First-principles data

Ga4SiGe3P4 (Cm) / HSE06 / formation energy -0.30 eV/atom
Zn₄SSe₂Te (Amm2) / MS0 (remark: doubtful: it includes the strain energy of another functional's geometry) / formation energy -0.62 eV/atom
In₄SiGeS₂Te₄ (Amm2) / WC (remark: doubtful: it includes the strain energy of another functional's geometry) / formation energy -0.23 eV/atom
Ba2LaO3F (P4/nmm) / PBEsol / formation energy -3.09 eV/atom
Ag₃Al (I4/mmm) / RPA@r2SCAN / formation energy -0.03 eV/atom
Ti₃ZnC (Pm-3m) / PBEsol / formation energy -0.54 eV/atom
TaTiGe2Si2 (C2/m) / HSE06 / formation energy -0.29 eV/atom
TaZnGaSi (I-4m2) / PBEsol / formation energy -0.18 eV/atom
Nb₄C₃ (I4/mmm) / r²SCAN / formation energy -0.65 eV/atom
Ba₂CN₂Br₂ (C2/m) / SG4 / formation energy -1.46 eV/atom
CdSnO₃ (R3c) / MS2 (remark: doubtful: it includes the strain energy of another functional's geometry) / formation energy -1.49 eV/atom
Mn₅Cu (Cmmm) / SevenNet-0 (machine-learned potential) (remark: doubtful: it relaxed to a cell whose proportions differ from the given one's by over 8%) / formation energy 0.22 eV/atom
Rh₃PtGa₂ (P-3m1) / LDA (remark: doubtful: it includes the strain energy of another functional's geometry) / formation energy -0.46 eV/atom
Ta₂W₃Nb₂ (R-3m) / PBEsol / formation energy -0.06 eV/atom
KLiCu₂Br₄ (I222) / vdW-DF-C09 / formation energy -1.18 eV/atom
LaCu₄In (Cmmm) / PBEsol+D3(BJ) (remark: doubtful: it includes the strain energy of another functional's geometry) / formation energy -0.15 eV/atom
TiRuNiAl (F-43m) / LDA / formation energy -0.69 eV/atom
TaTiN2 (Pmma) / mBEEF (remark: doubtful: it includes the strain energy of another functional's geometry) / formation energy -1.20 eV/atom
TaAu (P4/nmm) / MS-B86bl / formation energy -0.14 eV/atom
RbAg₂AuS₂ (C2/m) / optB88-vdW (remark: doubtful: it relaxed to a cell whose proportions differ from the given one's by over 8%) / formation energy -0.52 eV/atom
Ba₄CuAuO₄Cl₂ (C2/m) / r²SCAN / formation energy -2.33 eV/atom
TaNb₃Rh₄In₂ (Amm2) / r²SCAN / formation energy -0.42 eV/atom
WRh₂Ni (I4/mmm) / LDA (remark: doubtful: it includes the strain energy of another functional's geometry) / formation energy -0.20 eV/atom
Sc₂S (P-3m1) / LAK / formation energy -1.34 eV/atom